Computed values

compound  space group  case  functional  result
trigonal AlNO4  P3_221, #154  -  HSE06@PBE  computed minimum direct band gap 7.620 eV
tetragonal CNNbTa  P4/mmm, #123  +3% strain applied along the [001] axis  GGA-PBE  electronic density of states near the Fermi level (within about 0.2 eV) 0.400 states/eV per atom; mean carrier speed at the Fermi energy 8.096 10⁵ m/s; elastic strain energy 16.60 meV per atom; uniaxial stress σ (positive in tension) 15.59 GPa
orthorhombic GeSi5W3  Fmm2, #42  -1% strain applied along the [001] axis  GGA-PBE  volume 13.9 Å³ per atom
tetragonal CdHg2Mg2S5  I-4m2, #119  -  LDA  a 4.076 Å; cell length c 28.24 Å; mass density 5.113 g/cc; average nearest-neighbour interatomic distance 2.467 Å